crystal  symmetry  functional  result
UPS  P4/nmm  DFT-r2SCAN  unscreened Drude plasma energy 3.95 eV; lowest of the three principal unscreened plasma energies 0.63 eV; first (lowest) plasmon energy 18.27 eV; α_s (opaque sample) 53 %; visible transmittance T_vis at a film thickness of 10 nm 56 %; energy width ΔE of the hyperbolic window 0.05 eV
Pt5Pd5La2  Pmmm  DFT-r2SCAN  unscreened Drude plasma energy 4.38 eV; lowest of the three principal unscreened plasma energies 3.68 eV; first (lowest) plasmon energy 22.22 eV; localized surface plasmon resonance quality factor −ε_1/ε_2 at 633 nm 0.26; α_s (opaque sample) 37 %; visible transmittance T_vis at a film thickness of 10 nm 20 %
RhPdTe6  R-3  r2SCAN+rVV10  unscreened Drude plasma energy 3.98 eV; lowest of the three principal unscreened plasma energies 3.53 eV; first (lowest) plasmon energy 17.72 eV; localized surface plasmon resonance quality factor −ε_1/ε_2 at 633 nm 0.38; α_s (opaque sample) 33 %; visible transmittance T_vis at a film thickness of 10 nm 17 %
VCrCo2  P4/mmm  DFT-r2SCAN  unscreened Drude plasma energy 4.20 eV; lowest of the three principal unscreened plasma energies 4.11 eV; first (lowest) plasmon energy 16.09 eV; α_s (opaque sample) 42 %; visible transmittance T_vis at a film thickness of 10 nm 13 %; energy width ΔE of the hyperbolic window 0.00 eV
Nb2TiSe6  C2/m  r2SCAN+rVV10  unscreened Drude plasma energy 3.38 eV; lowest of the three principal unscreened plasma energies 1.47 eV; first (lowest) plasmon energy 20.41 eV; α_s (opaque sample) 57 %; visible transmittance T_vis at a film thickness of 10 nm 60 %; energy width ΔE of the hyperbolic window 0.16 eV
Ga5HfSc4  P4/mmm  DFT-r2SCAN  unscreened Drude plasma energy 4.29 eV; lowest of the three principal unscreened plasma energies 3.29 eV; first (lowest) plasmon energy 14.58 eV; α_s (opaque sample) 45 %; visible transmittance T_vis at a film thickness of 10 nm 24 %; energy width ΔE of the hyperbolic window 0.00 eV
Ga4Pd4Ba3  I-43m  DFT-r2SCAN  unscreened Drude plasma energy 2.75 eV; first (lowest) plasmon energy 10.11 eV; localized surface plasmon resonance quality factor −ε_1/ε_2 at 633 nm 0.42; α_s (opaque sample) 42 %; visible transmittance T_vis at a film thickness of 10 nm 40 %; avg. Im ε_inter for λ from 800 to 2500 nm 38
GaZnAu2  P4/mmm  DFT-r2SCAN  unscreened Drude plasma energy 7.97 eV; lowest of the three principal unscreened plasma energies 7.34 eV; first (lowest) plasmon energy 11.04 eV; localized surface plasmon resonance quality factor −ε_1/ε_2 at 633 nm 1.3; α_s (opaque sample) 20 %; visible transmittance T_vis at a film thickness of 10 nm 21 %
ordered MgIn0.5Ga1.5  C2/c  DFT-r2SCAN  unscreened Drude plasma energy 7.23 eV; lowest of the three principal unscreened plasma energies 6.90 eV; first (lowest) plasmon energy 12.73 eV; localized surface plasmon resonance quality factor −ε_1/ε_2 at 633 nm 1.9; α_s (opaque sample) 12 %; visible transmittance T_vis at a film thickness of 10 nm 12 %
GaZn2Mg6  Immm  DFT-r2SCAN  unscreened Drude plasma energy 5.61 eV; lowest of the three principal unscreened plasma energies 5.41 eV; first (lowest) plasmon energy 11.84 eV; localized surface plasmon resonance quality factor −ε_1/ε_2 at 633 nm 1.5; α_s (opaque sample) 17 %; visible transmittance T_vis at a film thickness of 10 nm 16 %
WNbB3  Cmcm  DFT-r2SCAN  unscreened Drude plasma energy 5.75 eV; lowest of the three principal unscreened plasma energies 4.01 eV; localized surface plasmon resonance quality factor −ε_1/ε_2 at 633 nm 0.60; α_s (opaque sample) 31 %; visible transmittance T_vis at a film thickness of 10 nm 20 %; energy width ΔE of the hyperbolic window 0.00 eV
Mg5CaSr6  Cmmm  DFT-r2SCAN  unscreened Drude plasma energy 2.87 eV; lowest of the three principal unscreened plasma energies 2.67 eV; first (lowest) plasmon energy 8.04 eV; localized surface plasmon resonance quality factor −ε_1/ε_2 at 633 nm 0.70; α_s (opaque sample) 33 %; visible transmittance T_vis at a film thickness of 10 nm 47 %
Pt6SrB2  P6/mmm  DFT-r2SCAN  unscreened Drude plasma energy 5.06 eV; lowest of the three principal unscreened plasma energies 4.96 eV; first (lowest) plasmon energy 10.13 eV; localized surface plasmon resonance quality factor −ε_1/ε_2 at 633 nm 0.03; α_s (opaque sample) 40 %; visible transmittance T_vis at a film thickness of 10 nm 29 %
Pt5GaSi  P4/mmm  DFT-r2SCAN  unscreened Drude plasma energy 4.44 eV; lowest of the three principal unscreened plasma energies 4.37 eV; first (lowest) plasmon energy 17.17 eV; localized surface plasmon resonance quality factor −ε_1/ε_2 at 633 nm 0.10; α_s (opaque sample) 39 %; visible transmittance T_vis at a film thickness of 10 nm 16 %
Ga2Au3Ca  P63/mmc  DFT-r2SCAN  unscreened Drude plasma energy 6.27 eV; lowest of the three principal unscreened plasma energies 5.25 eV; first (lowest) plasmon energy 11.70 eV; localized surface plasmon resonance quality factor −ε_1/ε_2 at 633 nm 0.52; α_s (opaque sample) 29 %; visible transmittance T_vis at a film thickness of 10 nm 22 %
Al7Ag2La3  R-3m  DFT-r2SCAN  unscreened Drude plasma energy 3.38 eV; lowest of the three principal unscreened plasma energies 2.88 eV; first (lowest) plasmon energy 12.80 eV; localized surface plasmon resonance quality factor −ε_1/ε_2 at 633 nm 0.09; α_s (opaque sample) 39 %; visible transmittance T_vis at a film thickness of 10 nm 15 %
Au3Y4Ge  Pmm2  DFT-r2SCAN  unscreened Drude plasma energy 3.02 eV; lowest of the three principal unscreened plasma energies 1.28 eV; first (lowest) plasmon energy 12.84 eV; localized surface plasmon resonance quality factor −ε_1/ε_2 at 633 nm 0.29; α_s (opaque sample) 44 %; visible transmittance T_vis at a film thickness of 10 nm 36 %
LaRhZn  Pnma  DFT-r2SCAN  unscreened Drude plasma energy 3.65 eV; lowest of the three principal unscreened plasma energies 3.05 eV; first (lowest) plasmon energy 12.42 eV; α_s (opaque sample) 41 %; visible transmittance T_vis at a film thickness of 10 nm 20 %; energy width ΔE of the hyperbolic window 0.00 eV
PtCo  P4/nmm  DFT-r2SCAN  unscreened Drude plasma energy 7.04 eV; lowest of the three principal unscreened plasma energies 5.36 eV; first (lowest) plasmon energy 22.40 eV; localized surface plasmon resonance quality factor −ε_1/ε_2 at 633 nm 0.70; α_s (opaque sample) 27 %; visible transmittance T_vis at a film thickness of 10 nm 19 %
Sr3Ag2In4  C2/m  DFT-r2SCAN  unscreened Drude plasma energy 3.28 eV; lowest of the three principal unscreened plasma energies 2.40 eV; first (lowest) plasmon energy 10.49 eV; localized surface plasmon resonance quality factor −ε_1/ε_2 at 633 nm 0.50; α_s (opaque sample) 41 %; visible transmittance T_vis at a film thickness of 10 nm 29 %
Ta4CaN6  Cmcm  DFT-r2SCAN  unscreened Drude plasma energy 2.83 eV; lowest of the three principal unscreened plasma energies 0.89 eV; first (lowest) plasmon energy 15.38 eV; localized surface plasmon resonance quality factor −ε_1/ε_2 at 633 nm 0.01; α_s (opaque sample) 51 %; visible transmittance T_vis at a film thickness of 10 nm 34 %
Cs2BH4  P21/m  r2SCAN+rVV10  unscreened Drude plasma energy 1.89 eV; lowest of the three principal unscreened plasma energies 0.22 eV; first (lowest) plasmon energy 1.65 eV; interband absorption edge 6.75 eV; optical transparency window width ΔE above the plasmon 5.10 eV; localized surface plasmon resonance quality factor −ε_1/ε_2 at 633 nm 0.01
CuMnZr6  I4/mmm  DFT-r2SCAN  unscreened Drude plasma energy 3.68 eV; lowest of the three principal unscreened plasma energies 3.11 eV; first (lowest) plasmon energy 16.41 eV; localized surface plasmon resonance quality factor −ε_1/ε_2 at 633 nm 0.45; α_s (opaque sample) 35 %; visible transmittance T_vis at a film thickness of 10 nm 24 %
Cu10HfY  Pmmm  DFT-r2SCAN  unscreened Drude plasma energy 5.10 eV; lowest of the three principal unscreened plasma energies 4.26 eV; first (lowest) plasmon energy 13.10 eV; localized surface plasmon resonance quality factor −ε_1/ε_2 at 633 nm 0.71; α_s (opaque sample) 30 %; visible transmittance T_vis at a film thickness of 10 nm 34 %
VTa12  R-3m  DFT-r2SCAN  unscreened Drude plasma energy 2.80 eV; lowest of the three principal unscreened plasma energies 2.49 eV; first (lowest) plasmon energy 21.48 eV; α_s (opaque sample) 39 %; visible transmittance T_vis at a film thickness of 10 nm 15 %; energy width ΔE of the hyperbolic window 0.00 eV
CoP2 (cobalt diphosphide)  Pnnm  DFT-r2SCAN  unscreened Drude plasma energy 3.34 eV; lowest of the three principal unscreened plasma energies 2.36 eV; first (lowest) plasmon energy 1.02 eV; interband absorption edge 1.30 eV; optical transparency window width ΔE above the plasmon 0.28 eV; α_s (opaque sample) 57 %
Al3ZnPt4Sr2  P-4m2  DFT-r2SCAN  unscreened Drude plasma energy 4.92 eV; lowest of the three principal unscreened plasma energies 3.59 eV; first (lowest) plasmon energy 12.20 eV; localized surface plasmon resonance quality factor −ε_1/ε_2 at 633 nm 0.68; α_s (opaque sample) 32 %; visible transmittance T_vis at a film thickness of 10 nm 33 %
W3Mo  Cmmm  DFT-r2SCAN  unscreened Drude plasma energy 7.58 eV; lowest of the three principal unscreened plasma energies 7.51 eV; first (lowest) plasmon energy 15.71 eV; α_s (opaque sample) 37 %; visible transmittance T_vis at a film thickness of 10 nm 16 %; energy width ΔE of the hyperbolic window 0.00 eV
ScZrSb  I4/mmm  DFT-r2SCAN  unscreened Drude plasma energy 3.50 eV; lowest of the three principal unscreened plasma energies 2.53 eV; first (lowest) plasmon energy 16.63 eV; α_s (opaque sample) 48 %; visible transmittance T_vis at a film thickness of 10 nm 37 %; energy width ΔE of the hyperbolic window 0.00 eV
AuRu3Sc4  P4/mmm  DFT-r2SCAN  unscreened Drude plasma energy 4.38 eV; lowest of the three principal unscreened plasma energies 4.19 eV; first (lowest) plasmon energy 11.31 eV; localized surface plasmon resonance quality factor −ε_1/ε_2 at 633 nm 0.25; α_s (opaque sample) 41 %; visible transmittance T_vis at a film thickness of 10 nm 36 %
Li2In  Cmcm  DFT-r2SCAN  unscreened Drude plasma energy 5.43 eV; lowest of the three principal unscreened plasma energies 4.47 eV; first (lowest) plasmon energy 11.07 eV; α_s (opaque sample) 43 %; visible transmittance T_vis at a film thickness of 10 nm 32 %; energy width ΔE of the hyperbolic window 0.00 eV
Pt3MgY2Ge4  P-4m2  DFT-r2SCAN  unscreened Drude plasma energy 4.49 eV; lowest of the three principal unscreened plasma energies 3.70 eV; first (lowest) plasmon energy 15.95 eV; α_s (opaque sample) 44 %; visible transmittance T_vis at a film thickness of 10 nm 31 %; energy width ΔE of the hyperbolic window 0.00 eV